According to r²SCAN, intermetallic WNiPt in Imm2 has a mass density of 17.63 g/cm^3, an E_compound − E_competing phases of 8 meV per atom, a cohesive energy (E_coh) of 6.31 eV/atom and a total density of states (TDOS) at EF of 0.54 per eV per atom.
At the r²SCAN+rVV10 level, NaBaP in P-62m shows a mass density of 3.77 g/cm^3, an E_compound − E_competing phases of -75 meV per atom and a cohesive energy (E_coh) of 3.29 eV/atom.
According to r²SCAN, barium calcium silicide (BaCaSi) in P4/nmm has a mass density of 3.37 g/cm^3 and a cohesive energy (E_coh) of 3.47 eV/atom.
According to r²SCAN, intermetallic W4Os in I4/m has a mass density of 19.72 g/cm^3, an E_compound − E_competing phases of 146 meV per atom, a cohesive energy (E_coh) of 7.87 eV/atom and a total density of states (TDOS) at EF of 0.77 per eV per atom.
According to r²SCAN, Nd3Y(BO3)4 in Pm has a mass density of 5.47 g/cm^3 and an E_compound − E_competing phases of 18 meV per atom.
According to r²SCAN+rVV10, barium zincate in P3121 has a mass density of 5.88 g/cm^3, an E_compound − E_competing phases of 7 meV per atom and a cohesive energy (E_coh) of 4.71 eV/atom.
According to GGA-PBE, YSiBr in P-3m1 has a mass density of 3.98 g/cm^3, an E_compound − E_competing phases of 24 meV per atom, a cohesive energy (E_coh) of 4.62 eV/atom and a total density of states (TDOS) at EF of 0.24 per eV per atom.
At the r²SCAN+rVV10 level, Ba3CaOCl6 in P63mc shows a mass density of 3.71 g/cm^3, an E_compound − E_competing phases of 74 meV per atom and a cohesive energy (E_coh) of 4.78 eV/atom.
At the r²SCAN+rVV10 level, Tl3SbS3 in R3m shows a mass density of 7.06 g/cm^3, an E_compound − E_competing phases of 55 meV per atom and a cohesive energy (E_coh) of 3.10 eV/atom.
According to r²SCAN, CeCo2B2C in I4/mmm has a mass density of 7.45 g/cm^3, an E_compound − E_competing phases of 6 meV per atom, a cohesive energy (E_coh) of 5.98 eV/atom and a total density of states (TDOS) at EF of 0.31 per eV per atom.
According to r²SCAN+rVV10, Zn12As2S15 in Cm has a mass density of 3.97 g/cm^3, an E_compound − E_competing phases of 41 meV per atom and a cohesive energy (E_coh) of 3.29 eV/atom.
At the r²SCAN level, AlTi3N2 MAX phase shows a mass density of 4.64 g/cm^3, an E_compound − E_competing phases of 15 meV per atom, a cohesive energy (E_coh) of 6.04 eV/atom and a total density of states (TDOS) at EF of 0.50 per eV per atom.
At the DFT-LDA level, niobium nitride (Nb3N4) in P-6m2 shows a mass density of 7.75 g/cm^3 and a total density of states (TDOS) at EF of 0.47 per eV per atom.
According to r²SCAN, intermetallic CaSn2 in Cmcm has a mass density of 5.55 g/cm^3, an E_compound − E_competing phases of 121 meV per atom, a cohesive energy (E_coh) of 3.30 eV/atom and a total density of states (TDOS) at EF of 0.56 per eV per atom.
According to r²SCAN+rVV10, KPdIO6 in P312 has a mass density of 4.51 g/cm^3, an E_compound − E_competing phases of -16 meV per atom and a cohesive energy (E_coh) of 3.43 eV/atom.
At the r²SCAN level, Na2MgCdF6 in R3 shows a mass density of 3.83 g/cm^3 and a cohesive energy (E_coh) of 4.09 eV/atom.
According to r²SCAN, CaCdSi2O6 in C2/c has a mass density of 4.15 g/cm^3, an E_compound − E_competing phases of 23 meV per atom and a cohesive energy (E_coh) of 5.75 eV/atom.
According to r²SCAN, C15 ScAl2 in Fd-3m has a mass density of 3.05 g/cm^3, an E_compound − E_competing phases of -54 meV per atom, a cohesive energy (E_coh) of 4.27 eV/atom and a total density of states (TDOS) at EF of 0.56 per eV per atom. When ScAl2 (Fd-3m) is measured, the density is 3.017 g/cm³ (X-ray density).
According to r²SCAN, NaZn2ScS4 in P-3m1 has a mass density of 3.40 g/cm^3 and a cohesive energy (E_coh) of 3.94 eV/atom.
At the r²SCAN level, intermetallic YZr2Re in Fm-3m shows a mass density of 9.07 g/cm^3, an E_compound − E_competing phases of 296 meV per atom, a cohesive energy (E_coh) of 5.64 eV/atom and a total density of states (TDOS) at EF of 1.24 per eV per atom.
According to r²SCAN, AuInO2 in P63/mmc has a mass density of 9.68 g/cm^3, an E_compound − E_competing phases of 26 meV per atom and a cohesive energy (E_coh) of 4.05 eV/atom.
At the r²SCAN+rVV10 level, magnesium mercury selenide (MgHgSe2) in P-4m2 shows a mass density of 5.79 g/cm^3, an E_compound − E_competing phases of 37 meV per atom and a cohesive energy (E_coh) of 2.82 eV/atom.
At the r²SCAN level, KNa2B3O6 in C2 shows a mass density of 2.47 g/cm^3, an E_compound − E_competing phases of 23 meV per atom and a cohesive energy (E_coh) of 5.64 eV/atom.
According to r²SCAN, LiTi3Ir2Ga3 in P-62m has a mass density of 9.27 g/cm^3, an E_compound − E_competing phases of 42 meV per atom, a cohesive energy (E_coh) of 4.94 eV/atom and a total density of states (TDOS) at EF of 0.35 per eV per atom.